At the r2SCAN meta-GGA level, an In atom (bonded to 6 O; 3.54 Å from the defect) at an O vacancy (charge 0; the missing O was bonded to 2 In, 1 Ga and 1 Zn; nearest metals In at 1.8 Å, Zn at 1.9 Å, Ga at 2.2 Å, In at 2.7 Å and Zn at 3.2 Å) in amorphous InGaZnO4 (remark: such values missed their lab check, which had only other elements; a learned potential made the glass) shows a ¹¹⁵In quadrupolar coupling constant C_Q of -231 MHz and a ηQ of 0.47.